With r2SCAN+rVV10//rev-vdW-DF2, we obtain for B–O bond scission of BO* to B* + O* over Rh(211) (remark: not checked against measurements; the slab's lower magnetic state isn't used) a surface reaction energy ΔE, each adsorbate in its own cell of 0.83 eV.

Calculations on the reaction Si(CH3)3(N(C(CH3)(NCH3))(CH3))* → Me-amd* + Si(CH3)3* on Cu(111) (Me-amd: N,N'-dimethylacetamidinate) with RPBE//rev-vdW-DF2 (remark: not checked against measurements) yield a surface reaction energy ΔE, each adsorbate in its own cell of 0.15 eV.

With rev-vdW-DF2//r2SCAN+rVV10, we obtain for the reaction O-H* + InMe3 → O-InMe2* + CH4 (InMe3 = trimethylindium) on a-HfO2 with a surface OH coverage of 6.7 per nm² (surface cell area 1.19 nm²) (remark: not checked against measurements; one patch of a glass that a learned potential made) a final-state energy with products adsorbed, relative to reactants at infinite separation of -1.76 eV, an overall energy change of reaction from isolated reactants to isolated products of -1.68 eV and an energy of desorption of the volatile product of 0.08 eV.

Calculations on the dissociation of adsorbed CH3NH into adsorbed CH2NH and H on Ni(111) with optB88-vdW//rev-vdW-DF2 (remark: not checked against measurements) yield a surface reaction energy ΔE, each adsorbate in its own cell of 0.19 eV.